At the rev-vdW-DF2 level, N absorbed interstitially below the stepped Ru(10-15) surface (most stable subsurface site within 2.15 Å of the surface, 1.0 N per nm²) shows a largest host-lattice atomic displacement u_max of 0.87 Å and a host-lattice strain energy of 1.78 eV.